Computed values

Nb diffusion along the Σ17 (530)[001] symmetric tilt grain boundary in bcc Mo by RPBE (remark: the same calculation in r2SCAN missed its lab check) => segregation energy from the Mo lattice interior, most stable bulk site as reference (negative = stable segregation) -0.17 eV